Calculations on LiAcIr2Ga2 in P-3m1 with r2SCAN meta-GGA yield a highest NQR transition frequency for Ir of 86.5 MHz.

Calculations on rhombohedral Ni3PtGa4 in R3 with r2SCAN meta-GGA yield an electric field gradient Vzz at Pt of 1.61 ×10²¹ V/m² and a (Vxx − Vyy)/Vzz at the Pt site of 0.00.

With r2SCAN meta-GGA, we obtain for the Mössbauer signal from 197Au nuclei in monoclinic PtAuZn6 in C2/m a nuclear quadrupole splitting of Au of -1.15 mm/s, an electric field gradient Vzz at Au of -10.4 ×10²¹ V/m² and a (Vxx − Vyy)/Vzz at the Au site of 0.52.

With r2SCAN meta-GGA, we obtain for the Mössbauer signal from 197Au nuclei in orthorhombic ScAuAl in Pnma a nuclear quadrupole splitting of Au of 1.70 mm/s, an electric field gradient Vzz at Au of 15.8 ×10²¹ V/m² and a (Vxx − Vyy)/Vzz at the Au site of 0.29.

Calculations on CrMnAl in I4mm with r2SCAN meta-GGA (remark: elastically unstable) yield an elastic constant C11 of 72.7 GPa.

Calculations on monoclinic SrLaAuTe3 in P21/m with r²SCAN+rVV10 yield an electric field gradient Vzz at Au of 7.43 ×10²¹ V/m², a (Vxx − Vyy)/Vzz at the Au site of 0.12, an absolute value of the nuclear quadrupole coupling constant of gold of 98.2 MHz and a highest NQR transition frequency for Au of 49.2 MHz.

Calculations on monoclinic BaV2F8 in C2/m with r²SCAN+SOC yield a magnetocrystalline anisotropy coefficient of 0.071 MJ/m³ and a magnetocrystalline anisotropy energy of 0.033 meV per magnetic atom.

With r²SCAN+SOC, we obtain for Fe2CoPd3 in Cmmm a magnetocrystalline anisotropy coefficient of 0.34 MJ/m³, a magnetocrystalline anisotropy energy of 0.058 meV per magnetic atom, a μ₀H_a of 0.63 T, a dimensionless magnetic hardness (κ) of 0.48 and a BH_max limit of 376 kJ/m³.

Calculations on 6-manganese tetraphosphide in P-1 with r²SCAN+SOC (remark: The undoped crystal's own electrons and holes change the coefficient by 10 μV/K or more up to 10¹⁸ per cm³ at 600 K and up to 10¹⁹ at 900 K, and the second set's often at heavier doping and lower temperature too. Those values hang on the gap, and on giving electrons and holes the same relaxation time. r2SCAN usually makes a gap too narrow) yield a 300 K thermoelectric power (TEP) without doping of 255 uV/K and a 600 K thermoelectric power (TEP) without doping of 104 uV/K.

Calculations on tetragonal Zr3AuZn2 in P4/mmm with r2SCAN meta-GGA yield an electric field gradient Vzz at Au of -16.2 ×10²¹ V/m², a (Vxx − Vyy)/Vzz at the Au site of 0.00, an absolute value of the nuclear quadrupole coupling constant of gold of 214 MHz and a highest NQR transition frequency for Au of 107 MHz.

With r2SCAN meta-GGA, we obtain for orthorhombic SmZn2 in Imma a formation enthalpy of -0.42 eV/atom.

Calculations on the Mössbauer signal from 189Os nuclei in orthorhombic BaOsO5 in Imm2 with r2SCAN meta-GGA yield an Os Mössbauer quadrupole coupling constant e²qQ of 39.78 mm/s, an electric field gradient Vzz at Os of 55.9 ×10²¹ V/m² and a (Vxx − Vyy)/Vzz at the Os site of 0.05.

With r²SCAN+rVV10, we obtain for monoclinic TlCaHgBr5 in C2/c an electric field gradient Vzz at Hg of -10.2 ×10²¹ V/m², a (Vxx − Vyy)/Vzz at the Hg site of 0.10, an absolute value of the nuclear quadrupole coupling constant of mercury of 95.2 MHz and a highest NQR transition frequency for Hg of 47.7 MHz.

Calculations on orthorhombic CsEuHgTe3 in Cmcm with r²SCAN+rVV10 yield an electric field gradient Vzz at Eu of -2.08 ×10²¹ V/m² and a (Vxx − Vyy)/Vzz at the Eu site of 0.86.

With r2SCAN meta-GGA, we obtain for daubréelite (iron chromium sulfide) an electric field gradient Vzz at Fe of 14.1 ×10²¹ V/m², a (Vxx − Vyy)/Vzz at the Fe site of 0.17, an electric field gradient Vzz at Cr of -0.75 ×10²¹ V/m², a (Vxx − Vyy)/Vzz at the Cr site of 0.08, an absolute value of the nuclear quadrupole coupling constant of chromium of 2.73 MHz and a highest NQR transition frequency for Cr of 1.36 MHz.

Calculations on tetragonal Ca5Si2P in I4/mcm with r2SCAN meta-GGA yield a V/N of 25.7 A^3/atom.

Calculations on Cr replacing Al in triclinic Ba3Al4O9 in P-1 (2i site, fractional coordinates 0.26, 0.72, 0.43, growth regime where this defect forms most readily) with r²SCAN with HSE06 band edges yield an E_form (EF at midgap) of 0.49 eV.

Calculations on Ca2CrTiO6 in P21/c with r²SCAN+SOC yield a magnetocrystalline anisotropy coefficient of 0.13 MJ/m³, a magnetocrystalline anisotropy energy of 0.087 meV per magnetic atom, a μ₀H_a of 1.5 T, a dimensionless magnetic hardness (κ) of 1.87 and a BH_max limit of 9 kJ/m³.

With r2SCAN meta-GGA, we obtain for CaAg2Au in P21/c an electric field gradient Vzz at Au of -16.9 ×10²¹ V/m² and a (Vxx − Vyy)/Vzz at the Au site of 0.59.

Calculations on YMgAu2Al2 in P-3m1 with r2SCAN meta-GGA yield an electric field gradient Vzz at Au of 19.0 ×10²¹ V/m², a (Vxx − Vyy)/Vzz at the Au site of 0.00, an absolute value of the nuclear quadrupole coupling constant of gold of 251 MHz and a highest NQR transition frequency for Au of 126 MHz.

Calculations on YMnCoC2 in I-4m2 with r²SCAN+SOC yield a magnetocrystalline anisotropy coefficient of -0.040 MJ/m³ and a magnetocrystalline anisotropy energy of -0.014 meV per magnetic atom.

Calculations on tetragonal Ca2Pd3AuSn4 in P-4m2 with r2SCAN meta-GGA yield an absolute value of the nuclear quadrupole coupling constant of gold of 43.4 MHz and a highest NQR transition frequency for Au of 21.7 MHz.

With r2SCAN meta-GGA, we obtain for the Mössbauer signal from 193Ir nuclei in tetragonal MgZrIr2 in P4/mmm a nuclear quadrupole splitting of Ir of -2.30 mm/s, an electric field gradient Vzz at Ir of -14.9 ×10²¹ V/m² and a (Vxx − Vyy)/Vzz at the Ir site of 0.00.

With r2SCAN meta-GGA, we obtain for YCu4Co3O12 in Im-3 an average spin moment ms per Cu site including the moments it induces of 1.18 μB and an average spin moment ms per Co site including the moments it induces of 2.09 μB.